Ti2MoN3 (Immm)
functional: DFT-PBE
DOS near EF (about ±0.2 eV): 0.469 states/eV per atom

indium gallium arsenide (In2GaAs3) (Imm2, #44)
functional: DFT-PBE
average volume per atom: 27.5 Å3/atom

gallium aluminum oxide (GaAlO3) (R32, #155)
functional: DFT-PBE
average volume per atom: 9.4 Å3/atom

SrMg3 intermetallic (P6_3/mmc, #194)
functional: DFT-PBE
DOS near EF (about ±0.2 eV): 0.728 states/eV per atom

ordered Ga0.5Al0.5P (Pmn2_1, #31), -1.5% biaxial strain parallel to (001)
functional: GFN1-xTB (tight binding)
average volume per atom: 21.6 Å3/atom

lanthanum manganese iron oxide (La2MnFeO6) (R-3, #148)
functional: DFT-PBEsol
remark: not the ground state
a: 5.521 angstrom
c: 13.21 angstrom
crystal density: 6.925 g/cc
mean nearest-neighbour (NN) spacing: 2.028 angstrom
shortest O–X distance (X in the first shell): 1.928 angstrom
longest O–X distance (X = first-shell neighbor): 2.019 angstrom

TiSTe, 2D sheet, same cell size and shape as HfSTe
functional: DFT-r2SCAN
mean nearest-neighbour (NN) spacing: 2.587 angstrom
distance between the outermost atomic planes: 2.876 angstrom
average of the 3 shortest interatomic distances from the Ti site: 2.456 angstrom

YNbO4 (P-4m2), at 8 GPa
functional: DFT-PBE
(V − V0)/V0: -4.490 %

4H-SiC (P63mc), +1% biaxial strain in the (11-20) plane
functional: MACE-MPA-0 (machine-learned potential)
energy relative to the unstrained structure: 3.373 meV atom⁻¹
mean in-plane stress (negative in compression): 5.049 GPa

cubic Laves phase Pd2Sr
functional: PET-OMat-S (machine-learned potential)
enthalpy of formation: -0.64 eV atom⁻¹

K2TaNbO6 (Pm)
functional: HSE06@PBE
computed smallest valence-to-conduction band gap at the same k-point: 4.047 eV

ordered In0.5Ga0.5Te (P4/ncc, #130)
functional: rev-vdW-DF2
DOS near EF (about ±0.4 eV): 0.123 states/eV per atom
energy per atom referenced to the P3m1 structure: -2.99 meV atom⁻¹